{"formula": "tantalum nitride (TaN)", "sg": "P-62m, No. 189", "case": "bromine in an interstitial position, Br pushes one N aside and takes its lattice position, HBr/H2 atmosphere at 1 bar of each gas, barring compound formation", "xc": "PBEsol on rescaled r2SCAN geometries", "remark": "not checked against measurements; the small cell strains the interstitial, raising its energy", "log10 of the bromine solubility (atoms per host atom) at 100 °C": -130.0, "log10 of the bromine solubility (atoms per host atom) at 400 °C": -74.7, "log10 of the bromine solubility (atoms per host atom) at 800 °C": -48.9}
{"formula": "tungsten mononitride (WN)", "sg": "Pm-3m, No. 221", "case": "bromine in an interstitial position, host N forced off its site and replaced there by Br, exposed to 1 bar Br2 gas, compound formation suppressed", "xc": "PBEsol on rescaled r2SCAN geometries", "remark": "not checked against measurements; the lowest interstitial has a host atom off its site, which may take a high barrier to reach; in the undisturbed crystal it would dissolve less, bind to vacancies much more strongly and perhaps move faster; the small cell strains the interstitial, raising its energy", "log10 of the bromine solubility (atoms per host atom) at 100 °C": -70.1, "log10 of the bromine solubility (atoms per host atom) at 400 °C": -40.7, "log10 of the bromine solubility (atoms per host atom) at 800 °C": -27.0}